{"compound": "ZrTi3O8", "space_group": "Cmmm, #65", "method": "PBE", "lattice constant a [Å]": 6.626, "lattice constant b [Å]": 6.683, "lattice constant c [Å]": 6.098, "density [g/cm³]": 4.463, "mean distance to the nearest neighbour [Å]": 1.978}